Simulation summary

Q: What does r²SCAN+rVV10 give for the etch step (*O)2Si(CH3)2 + HF(g) + H2O(g) → (*O)2SiF(CH3) + CH4(g) + H2O(g) (HF replacing CH3, with H2O as the proton's relay) on a-SiO2 with Si-CH3 species at an areal density of 4.1 nm⁻² (at the Si that starts bonded to O at 1.64, O at 1.65, C at 1.84 and C at 1.85 Å, whose 1.85 Å bond breaks, 1.45 nm² cell) (remark: not checked against measurements; a better way to the gas may need less; may include the release of crowding strain; one patch of a glass that a learned potential made; one site of one small amorphous model)?
A: The energy change on desorption of both gaseous product molecules is 0.48 eV.

Task: estimate the HSE06-D3(BJ)//r²SCAN+rVV10 result for the etch step *Hf + *OH + HF(g) + H2O(g) → *Hf-F + H2O(g) + H2O(g) (HF turning OH into H2O, with H2O as the proton's relay) on hydroxylated monoclinic HfO2(-111), with 2.3 terminal OH, 2.3 bridging OH and 2.3 H2O per nm² (1.31 nm² cell) (remark: not checked against measurements; a better way to the gas may need less).
Answer: energy required to desorb both product molecules into the gas phase 1.82 eV